{"formula": "Ti8ON3 (201)", "sg": "Cmmm, orthorhombic", "xc": "r²SCAN", "surface energy γ [J m⁻²]": 2.43}
{"formula": "K2CuCl5", "sg": "I4mm", "case": "(100) surface", "xc": "r2SCAN+rVV10", "surface energy γ [J m⁻²]": 0.26}
{"formula": "Zr3In", "sg": "P4/mmm", "case": "(102) surface", "xc": "r2SCAN+rVV10", "surface energy γ [J m⁻²]": 1.70}
{"formula": "praseodymium palladium antimonide PrPd4Sb2", "sg": "P42/mnm, tetragonal", "case": "(101) surface", "xc": "r²SCAN", "surface energy γ [J m⁻²]": 1.18}
{"formula": "TiW2Re", "sg": "Immm", "case": "(103) surface", "xc": "r²SCAN", "surface energy γ [J m⁻²]": 3.58}
{"formula": "sodium magnesium telluride Na2MgTe2", "sg": "Ibam, orthorhombic", "case": "(141) surface", "xc": "r2SCAN+rVV10", "surface energy γ [J m⁻²]": 0.38}
{"formula": "intermetallic ThMg (103)", "sg": "P4/nmm, tetragonal", "xc": "PBEsol", "surface energy γ [J m⁻²]": 1.06}
{"formula": "YSe5", "sg": "Cmcm", "case": "(011) surface", "xc": "r2SCAN+D4", "surface energy γ [J m⁻²]": 0.20}
{"formula": "stannite SnMgCu2S4 (001)", "xc": "r²SCAN", "remark": "may be polar", "surface energy γ [J m⁻²]": 1.09}
{"formula": "GaC3NH12", "sg": "R3m", "case": "(05-51) surface", "xc": "r2SCAN+rVV10", "surface energy γ [J m⁻²]": 0.12}
{"formula": "intermetallic BaIr2In5 (001)", "sg": "Immm, orthorhombic", "xc": "r²SCAN", "surface energy γ [J m⁻²]": 0.85}
{"formula": "GaAgTeSe (102)", "sg": "I212121, orthorhombic", "xc": "r2SCAN+rVV10", "surface energy γ [J m⁻²]": 0.44}
{"formula": "Ba2ScSbO6", "sg": "Fm-3m", "case": "(210) surface", "xc": "r²SCAN", "surface energy γ [J m⁻²]": 1.40}
{"formula": "Bi2OF4 (100)", "sg": "C2/c, monoclinic", "xc": "r²SCAN", "surface energy γ [J m⁻²]": 0.33}
{"formula": "intermetallic Y5Cu2Bi (103)", "sg": "I4/mcm, tetragonal", "xc": "r²SCAN", "surface energy γ [J m⁻²]": 1.08}
{"formula": "intermetallic Zr2Ir (111)", "sg": "I4/mcm, tetragonal", "xc": "r²SCAN", "surface energy γ [J m⁻²]": 2.06}
{"formula": "kesterite SnZnAg2Te4 (110)", "xc": "r2SCAN+rVV10", "surface energy γ [J m⁻²]": 0.51}
{"formula": "lithium nickel oxide Li2Ni5O9", "sg": "P1, triclinic", "case": "(011) surface", "xc": "r²SCAN", "remark": "may be polar", "surface energy γ [J m⁻²]": 0.87}
{"formula": "silver cadmium gallium telluride AgCdGaTe3", "sg": "Cc, monoclinic", "case": "(13-3) surface", "xc": "r2SCAN+rVV10", "surface energy γ [J m⁻²]": 0.38}
{"formula": "zinc beryllium telluride ZnBe2Te3", "sg": "Cc, monoclinic", "case": "(101) surface", "xc": "r²SCAN", "surface energy γ [J m⁻²]": 0.39}
{"formula": "intermetallic YCo3Ni2 (041)", "sg": "Cmmm, orthorhombic", "xc": "r²SCAN", "surface energy γ [J m⁻²]": 2.03}
{"formula": "MnTe", "sg": "F-43m", "case": "(100) surface", "xc": "r²SCAN", "remark": "may be polar", "surface energy γ [J m⁻²]": 1.40}
{"formula": "Mg2HgCdSe4", "sg": "I-42m", "case": "(110) surface", "xc": "r2SCAN+rVV10", "surface energy γ [J m⁻²]": 0.51}
{"formula": "ScZr4Te8", "sg": "C2/m", "case": "(10-1) surface", "xc": "r²SCAN", "surface energy γ [J m⁻²]": 0.43}
{"formula": "silver magnesium gallium telluride AgMgGaTe3", "sg": "Cm, monoclinic", "case": "(112) surface", "xc": "r2SCAN+rVV10", "surface energy γ [J m⁻²]": 0.42}
{"formula": "yttrium silicide Y5Si3", "sg": "P63/mcm, hexagonal", "case": "(10-12) surface", "xc": "r²SCAN", "surface energy γ [J m⁻²]": 1.18}
{"formula": "TiGeSi (131)", "sg": "Cmcm, orthorhombic", "xc": "r²SCAN", "surface energy γ [J m⁻²]": 1.42}
{"formula": "lithium barium iridium oxide LiBa3Ir2O9", "sg": "P63/mmc, hexagonal", "case": "(21-30) surface", "xc": "r²SCAN", "surface energy γ [J m⁻²]": 0.72}
{"formula": "intermetallic CaAg10Zn2 (100)", "sg": "Fmmm, orthorhombic", "xc": "r²SCAN", "surface energy γ [J m⁻²]": 0.95}
{"formula": "potassium zinc tungsten oxide K4ZnW3O12", "sg": "P-1, triclinic", "case": "(1-10) surface", "xc": "r²SCAN", "surface energy γ [J m⁻²]": 0.38}
{"formula": "rutile MgF2 (101)", "xc": "r²SCAN", "surface energy γ [J m⁻²]": 0.90}
{"formula": "praseodymium neodymium nitride Pr3Nd2N4", "sg": "P-3m1, trigonal", "case": "(01-12) surface", "xc": "r²SCAN", "surface energy γ [J m⁻²]": 0.92}